crystal; case; functional; remark; contact hyperfine parameter for O-17 [MHz]; smallest-magnitude principal value of the ¹⁷O hyperfine tensor [MHz]; intermediate-magnitude ¹⁷O A-tensor principal component [MHz]; largest-magnitude principal value of the ¹⁷O hyperfine tensor [MHz]
amorphous InGaZnO4; "O atom (neighbours Zn at 1.86 Å (which has 2 O), Zn at 2.00 Å (4 O), Zn at 2.01 Å (4 O), Zn at 2.04 Å (4 O); 2.8 Å from the defect) at an O vacancy (charge +1; the missing O was bonded to 1 Ga and 2 Zn; nearest metals Zn at 1.8 Å, Ga at 1.8 Å, Zn at 2.3 Å, Zn at 2.6 Å and Zn at 3.2 Å)"; r²SCAN; "not checked against measurements; a learned potential made the glass; it may ionize in a larger cell; this form is never the stable one in HSE06"; -42.2; -28.2; -28.7; -69.7